Computed values

B-type Ho₂Si₂O₇ was studied in r²SCAN, where its effective mass of holes at 11° to the ac-plane normal equals 7.7 m0 and its effective hole mass along a direction 10° from the a axis equals 18 m0. Within r2SCAN+rVV10, C₁₀H₁₈FNO₃ (P2₁) is found to have a hole effective mass perpendicular to the bc plane of 7.7 m0 and an effective mass of holes in the b direction of 8.7 m0. Within r2SCAN+rVV10, Ba₃AsOCl (P2₁/m) is found to have an effective mass of holes in the b direction of 0.75 m0 and a hole effective mass along a of 6.3 m0. Within r²SCAN, ScY₂N₃ (P-3m1) is found to have a hole effective mass m_h* in the (001) plane of 0.53 m0 and a hole effective mass along c of 0.53 m0. Within r²SCAN, NaCsSiH₆ (P312) is found to have a hole effective mass m_h* in the (001) plane of 2.9 m0 and a hole effective mass along c of 1.3 m0. Within r2SCAN+rVV10, Cs2In2Bi2O (C2/m) is found to have an effective mass of holes in the b direction of 0.68 m0, an effective hole mass along a direction tilted 14° from the c axis of 0.80 m0 and a m_h* (14° from a*) of 1.9 m0. AgCs₆Cl₅ (C2/m) was studied in r2SCAN+rVV10, where its effective mass of holes in a direction inclined at 7° to [10−1] equals 6.3 m0, its effective mass of holes in the b direction equals 11 m0 and its effective mass of holes in a direction inclined at 7° to [101] equals 14 m0. afwillite (Ca₃Si₂O₆(OH)₂·2H₂O) was studied in r²SCAN, where its effective mass of holes in the b direction equals 2.1 m0, its hole mass 13° off the ab-plane normal equals 6.2 m0 and its effective hole mass along a direction 13° from the a axis equals 42 m0. C₈H₁₄ClGaN₆S₂ (P-1) was studied in r2SCAN+rVV10, where its effective mass of holes in a direction inclined at 31° to [101] equals 2.1 m0 and its effective mass of holes in a direction inclined at 13° to [11−1] equals 21 m0. LaK₂P₂S₇ (P2₁/c) was studied in r2SCAN+rVV10, where its effective mass of holes in the b direction equals 1.0 m0, its effective mass of holes in a direction inclined at 16° to [101] equals 2.5 m0 and its effective hole mass along a direction 24° from the a axis equals 19 m0. TcYO₄Br (C2/m) was studied in r²SCAN, where its hole effective mass along a equals 22 m0 and its effective mass of holes in the b direction equals 26 m0. Within r2SCAN+rVV10, C₂₀H₂₆O₁₆Zn₂ (P-1) is found to have an effective hole mass along a direction 8° from the a axis of 2.2 m0 and a hole mass m_h at 4° off the b-axis of 15 m0.